Calculated properties

compound, case, theory, remark, quadrupole coupling eQVzz/h of ⁶⁹Ga [MHz], net spin on the atom (in its Voronoi cell) [electrons]
beta-Ga2O3, "Ti at the Ga position paired with a missing Ga atom, charge +1, spin 1/2, on the Ga site with 4 O at a mean 1.84 Å and the Ga site with 4 O at a mean 1.84 Å, about C2 symmetry, nucleus: Ga with 6 O at 1.92 to 2.10 Å, 1.99 Å from the atom with the most spin, mean of 4 alike", PBEsol on HSE06 geometries, the ground state is unsure; may be spin-contaminated, 11.0, -0.006